{"compound": "HfCu2(10-11) surface", "space_group": "P6/mmm, #191", "system": "6.7 Å thick film", "method": "optB86b-vdW", "E_vac − EF [eV]": 4.2}